crystal & space group & method & computed band gap [eV] \\
\hline
CsPuGeS4 & P-1 & HSE06 & 2.90 \\
Ca3Mg2Cu2As4 & P-3m1, trigonal & r2SCAN & 0.57 \\
K3NaAg2Sb2 & Pm & r2SCAN+rVV10 & 1.24 \\
Ti3Pt4Sb4 & I-42m & r2SCAN & 0.90 \\